Computed values

Q: What does BLYP give for wurtzite zinc oxide (P63mc)?
A: The relative energy vs. the P42/mnm polymorph is -16.74 meV per atom.